DFT results

Cr1 Pd1 Pt2 (space group P4/mmm, #123), Mn-on-Cr substitution, 1 in 8 | PBEsol | N(E) within ~0.4 eV of E$_{F}$: 1.114 states/eV per atom | spin polarization around the Fermi energy: 54.64 % | maximum local spin moment: 3.778 μB
Al8 Ni1 Zr2 (space group P4/mmm, #123), neutral interstitial Zr, 44-atom cell | r2SCAN | N(E) within ~0.4 eV of E$_{F}$: 0.360 states/eV per atom
Pd1 Sn5 (space group Fmmm, #69) | HSEsol | N(E) within ~0.4 eV of E$_{F}$: 0.399 states/eV per atom
4H-NbSe$_{2}$ | r²SCAN-L | N(E) within ~0.4 eV of E$_{F}$: 0.749 states/eV per atom
Cu2 S4 V1 (space group P$\bar{4}$2m, #111) | LDA | N(E) within ~0.4 eV of E$_{F}$: 0.614 states/eV per atom
Co4 Cu1 (space group P$\bar{6}$m2, #187), Ag-on-Cu substitution, 25% Ag | HSE06 | N(E) within ~0.4 eV of E$_{F}$: 0.297 states/eV per atom | spin polarization around the Fermi energy: -22.40 % | total magnetization of the cell: 31.41 μB | maximum local spin moment: 2.180 μB
Mg1 Pd2 Zn1 (space group I4/mmm, #139), neutral Zn monovacancy, 32-atom cell | LDA | N(E) within ~0.4 eV of E$_{F}$: 0.253 states/eV per atom
Ba2C2Br (space group C2/c) | PBEsol (remark: doubtful: the average over energy may be far from the value at the Fermi level itself, and can even change the other way) | N(E) within ~0.4 eV of E$_{F}$: 0.360 states/eV per atom
Co2FeSi (space group Fm-3m), In substituting for Co, 1 in 16 | HSE06 | N(E) within ~0.4 eV of E$_{F}$: 0.155 states/eV per atom | spin polarization around the Fermi energy: 36.50 % | total magnetization of the cell: 48.36 μB | maximum local spin moment: 3.371 μB
Mg5Ag5Zn2 (space group C2/m) | r2SCAN | N(E) within ~0.4 eV of E$_{F}$: 0.278 states/eV per atom
Ra2LuMoO6 (space group Fm-3m), neutral Lu-on-Ra antisite, 40-atom cell | HSE06 | N(E) within ~0.4 eV of E$_{F}$: 0.409 states/eV per atom
In4Al4S7I (space group P1), middle pair | PBEsol | N(E) within ~0.4 eV of E$_{F}$: 0.086 states/eV per atom
Hf1 N3 Ti2 (space group P$\bar{1}$, #2), neutral interstitial H, 24-atom cell | HSE06 | N(E) within ~0.4 eV of E$_{F}$: 0.310 states/eV per atom
Mg3AgIn12 (space group P4/mmm), neutral Ag-on-Mg antisite (site 2 of 2), 32-atom cell | PBEsol | N(E) within ~0.4 eV of E$_{F}$: 0.421 states/eV per atom
Ag1 Cu1 Ni1 Sn1 (space group Ama2, #40), Au-on-Cu substitution, 1 in 8 | HSE06 | N(E) within ~0.4 eV of E$_{F}$: 0.310 states/eV per atom
Ag1 Au5 (space group P$\bar{6}$m2, #187), Zn-on-Ag substitution, 1 in 4 | PBEsol | N(E) within ~0.4 eV of E$_{F}$: 0.311 states/eV per atom